Computed values

| Crystal | Space group | System | Functional | Remark | Result |
|---|---|---|---|---|---|
| In-Ga-Zn oxide (amorphous, 2:1:2 metal atomic ratio) | - | O atom (neighbours Zn at 1.86 Å (which has 4 O), Zn at 1.89 Å (4 O), In at 2.10 Å (6 O)), defect-free, quenched sample 6, 1 eV broadening, energy scale calibrated to ZnO's measured peak | LAK with a full core hole on r2SCAN geometries | such values missed their lab check; a learned potential made the glass | O K-edge absorption onset at a cross section of 0.25 Mb 531.27 eV; center of gravity of the O K-edge absorption from 528 to 548 eV 538.62 eV; energy position of peak 1 of 4 in the O K-edge X-ray absorption near-edge structure 533.7 eV; photon energy of O K-edge absorption peak 2 of 4 538.2 eV; energy of the 3rd of 4 absorption maxima at the oxygen K edge 540.5 eV; oxygen K-edge absorption peak energy (4th of 4 peaks) 546.9 eV |
| L12 Al₃Sc Σ5 (310)[001] STGB containing Mo substituted for Al | - | 0.95 solute atoms per nm² | LAK + Landauer transport | the same calculation in r2SCAN missed its lab check on pure metals' clean boundaries; may not be converged | added area-specific resistance vs. the undoped boundary 0.11 fΩ m²; resistance-area product 1.92 fΩ m²; average probability of electron reflection 52.6 %; area-normalised Landauer conductance, G/A 0.2735 ×10¹⁵ S/m² |
| C | Fd-3m | B on C's site next to O on C's site, charge -2, spin 1/2, about C1 symmetry, nucleus: O with 1 C at 1.34 Å and 1 B at 1.44 Å, part of the defect, 1.99 Å from the atom with the most spin | HSE06 | - | principal component of A(¹⁷O) with the smallest absolute value -77.1 MHz; principal component of A(¹⁷O) with the second-largest magnitude -82.6 MHz; largest-magnitude principal value of the ¹⁷O hyperfine tensor -139 MHz; core-polarisation term of the isotropic ¹⁷O HFCC 16.6 MHz |
| polar orthorhombic HfO₂ | Pca2₁ | Mg_Hf-Y_Hf, in its lowest form at each charge | r2SCAN | not checked against measurements | V_rel (q = 0) 7.6 Å^3 |